{"formula": "Ag_3 cluster on the bare CoSi2(111) surface, Si-Co-Si trilayer termination", "case": "most stable three-dimensional or standing geometry", "xc": "r2SCAN+rVV10", "d_min(Ag-Ag) in the cluster [Å]": 2.66, "d_min(Co_surf) [Å]": 2.55, "Q_Bader of the cluster [e]": 0.01, "Hirshfeld-partitioned net spin moment on the supported cluster [μ_B]": 0.0, "cluster–substrate binding energy excluding the relaxation of the detached cluster (positive = bound) [eV]": 5.14}